First-principles data

Task: estimate the DFT (PBEsol) result for a neutral Ir vacancy (13-fold site) in CrIr2 in P-62m (27-atom cell).
Answer: N(E) within ~0.4 eV of EF 1.000 states/eV per atom

Task: estimate the DFT (PBEsol) result for a neutral Ta vacancy in Ta₂Fe₃Sn in P6₃/mmc, No. 194 (36-atom host supercell).
Answer: N(E) within ~0.4 eV of EF 0.948 states/eV per atom, spin polarisation near the Fermi level -0.42 %, total magnetic moment per cell 25.93 Bohr magnetons and maximum local spin moment 1.596 Bohr magnetons

Q: What does DFT-LDA give for a Ti substitutional on In in φ-AgIn₂ in I4/mcm, No. 140 (1 out of 16)?
A: The N(E) within ~0.4 eV of EF is 0.510 states/eV per atom, the total magnetic moment per cell is 0.000 Bohr magnetons and the maximum local spin moment is 0.000 Bohr magnetons.

Task: estimate the DFT-LDA result for InBi₄Te₇ in P-3m1, No. 164.
Answer: N(E) within ~0.4 eV of EF 0.229 states/eV per atom

Q: What does DFT (PBEsol) give for a neutral Zn vacancy (site 2 of 3) in Sr2Zn4Ga3Ge in C222 (30-atom cell)?
A: The N(E) within ~0.4 eV of EF is 0.395 states/eV per atom.

Q: What does r2SCAN meta-GGA give for a Ta substitutional on Cr in C15 NbCr₂ (1 out of 16)?
A: The N(E) within ~0.4 eV of EF is 0.947 states/eV per atom.

Q: What does HSE06 hybrid DFT give for FeRhNi₆ in P-6m2, No. 187 (remark: doubtful: the cells may be in different spin or electronic states, so their differences needn't come from the stated change)?
A: The N(E) within ~0.4 eV of EF is 0.330 states/eV per atom and the spin polarisation near the Fermi level is -40.32 %.

Q: What does r²SCAN+D3(BJ)-ATM give for a neutral Hf-on-Al antisite defect in Hf₃AlN₂ in P6₃/mmc, No. 194 (48-atom host supercell)?
A: The N(E) within ~0.4 eV of EF is 0.294 states/eV per atom.

Task: estimate the vdW-DF2 result for a Mn substitutional on Fe (next to 4 Fe and 4 Si) in triiron silicide in Fm-3m, No. 225 (4.17% Mn doping) (remark: doubtful).
Answer: N(E) within ~0.4 eV of EF 0.900 states/eV per atom, spin polarisation near the Fermi level 35.39 %, total magnetic moment per cell 30.97 Bohr magnetons and maximum local spin moment 2.356 Bohr magnetons

Task: estimate the HSE06 hybrid DFT result for Sc substituting for Ta in D022 TaAl3 in I4/mmm (1 in 9).
Answer: N(E) within ~0.4 eV of EF 0.165 states/eV per atom

Task: estimate the BEEF-vdW result for a neutral Ni vacancy (next to 4 Co, 2 Fe, 4 Ni and 2 Pd) in FeCo₂PdNi₄ in P-4m2, No. 115 (32-atom host supercell).
Answer: N(E) within ~0.4 eV of EF 1.117 states/eV per atom, spin polarisation near the Fermi level -66.96 %, total magnetic moment per cell 35.24 Bohr magnetons and maximum local spin moment 2.766 Bohr magnetons

Q: What does r2SCAN meta-GGA give for a neutral H interstitial in Co₈Ni in I4/mmm, No. 139 (27-atom host supercell)?
A: The N(E) within ~0.4 eV of EF is 0.808 states/eV per atom, the spin polarisation near the Fermi level is -68.41 %, the total magnetic moment per cell is 46.32 Bohr magnetons and the maximum local spin moment is 1.959 Bohr magnetons.